First-principles data

Within DFT (r2SCAN), a Zn atom (bonded to 4 O; 3.74 Å from the defect) at an O vacancy (charge 0; the missing O was bonded to 1 Ga and 3 Zn; nearest metals Zn at 1.5 Å, Zn at 1.6 Å, Zn at 1.6 Å, Ga at 2.6 Å and Zn at 3.2 Å) in amorphous Ga-Zn-O with Ga:Zn = 1:5 (remark: not checked against measurements; a learned potential made the glass; with the core hole its sign may differ) is found to have a ΔEB(Zn 1s, initial state) with respect to the pristine-film Zn average of 0.17 eV and an initial-state Zn 1s core-level binding energy shift relative to the same atom in the defect-free structure of -0.02 eV.
A Zn atom (bonded to 4 O; 3.60 Å from the defect) at interstitial H (charge +1; as a hydroxyl; nearest metals Zn at 2.4 Å, Zn at 2.5 Å, In at 2.6 Å, In at 2.7 Å and In at 2.7 Å) in amorphous In-Zn-O with In:Zn = 1:3 was studied in DFT (r2SCAN) (remark: not checked against measurements; a learned potential made the glass; without the cell's charged background, about 0.2 eV higher per unit of positive charge; with the core hole its sign may differ), where its ΔEB(Zn 1s, initial state) with respect to the pristine-film Zn average equals -0.01 eV and its initial-state Zn 1s core-level binding energy shift relative to the same atom in the defect-free structure equals 0.01 eV.
Within DFT (r2SCAN), a Zn atom (bonded to 5 O; 2.60 Å from the defect) at an O vacancy holding one H (charge +1; as H on metal; the missing O was bonded to 3 Ga and 1 Zn; nearest metals Ga at 1.8 Å, Ga at 2.0 Å, Ga at 2.4 Å, Zn at 2.6 Å and Ga at 3.6 Å) in In-Ga-Zn oxide (amorphous, 1:4:1 metal atomic ratio) (remark: not checked against measurements; a learned potential made the glass; without the cell's charged background, about 0.2 eV higher per unit of positive charge; with the core hole its sign may differ) is found to have a ΔEB(Zn 1s, initial state) with respect to the pristine-film Zn average of 0.49 eV and an initial-state Zn 1s core-level binding energy shift relative to the same atom in the defect-free structure of 0.19 eV.
Within DFT (r2SCAN), a Zn atom (bonded to 3 O and 1 H; to 4 O without the defect; 1.73 Å from the defect) at an O vacancy holding one H (charge -1; as H on metal; the missing O was bonded to 2 Ga and 1 Zn; nearest metals Ga at 1.2 Å, Ga at 1.7 Å, Zn at 2.7 Å, Ga at 3.5 Å and Zn at 3.6 Å) in amorphous Ga-Zn oxide (Ga:Zn = 1:1) (remark: not checked against measurements; a learned potential made the glass; metals trap two of the electrons; without the cell's charged background, about 0.2 eV higher per unit of positive charge; with the core hole its sign may differ) is found to have a ΔEB(Zn 1s, initial state) with respect to the pristine-film Zn average of 0.26 eV and an initial-state Zn 1s core-level binding energy shift relative to the same atom in the defect-free structure of 0.41 eV.